Calculations on C16H8F4I2N4 [P-1] with r²SCAN+rVV10 yield a C 2p electron count per atom (filled states) of 2.6, a VBM-referenced center of mass of the occupied C 2p partial DOS of -5.43 eV, a H 1s electron count per atom (filled states) of 0.7, a VBM-referenced center of mass of the occupied H 1s partial DOS of -6.25 eV, a N 2p electron count per atom (filled states) of 3.4 and a VBM-referenced center of mass of the occupied N 2p partial DOS of -4.37 eV.
With DFT (r2SCAN), we obtain for Ba2Mg4Ga3Al [P-4m2] a Ba 5p electron count per atom (filled states) of 6.0, an occupied Ba 5p band centre relative to E_F of -13.49 eV, a Ga 4s electron count per atom (filled states) of 1.6, an occupied Ga 4s band centre relative to E_F of -5.82 eV, a Ga 4p electron count per atom (filled states) of 3.3 and an occupied Ga 4p band centre relative to E_F of -1.38 eV.